DFT-PBEsol predicts that the (11-20) facet of Be (beryllium) (P63/mmc) (13.6 Å film) (remark: doubtful: it includes the strain energy of another functional's geometry) has a surface energy per unit area of 2.28 J m-2. In the lab, Be (hcp, P63/mmc) shows a mean surface energy of 1 J/m².
rSCAN predicts that the (100) facet of AlGa2As3 (Imm2) (8.1 Å film) (remark: doubtful: it includes the strain energy of another functional's geometry) has a surface energy per unit area of 0.75 J m-2.
DFT (LDA) gives the (001) facet of rutile hafnia (4.8 Å film) (remark: doubtful: it includes the strain energy of another functional's geometry) a surface energy per unit area of 2.77 J m-2.
DFT-PBEsol gives the (010) facet of beta-digallium triselenide (Cc) (17.5 Å film) a surface energy per unit area of 0.41 J m-2.